Simulation summary

blythite (Mn5Si3O12) by BEEF-vdW => formation energy from the elements -2.10 eV per atom
B11 ZrAg by SCAN => formation energy from the elements -0.17 eV per atom
Zr2Ag (space group I4/mmm) by r2SCAN => formation energy from the elements -0.10 eV per atom
Ba(N3)2 (space group P21/m) by revPBE => formation energy from the elements -0.04 eV per atom; vs expt.: formation enthalpy = -5.3 kcal/mol
Pd2ZrGa (space group Fm-3m) by LAK => formation energy from the elements -0.64 eV per atom
lacunar spinel GaMo4S8 (space group F-43m) by r2SCANh => formation energy from the elements -0.95 eV per atom
A15 V3Ge by BLYP => formation energy from the elements -0.20 eV per atom; vs expt.: formation enthalpy = -141.2 kJ/mol, or -0.3659 eV/atom (cubic, 298 K)
IrSn2 (space group Fm-3m) by rVV10 => formation energy from the elements -0.23 eV per atom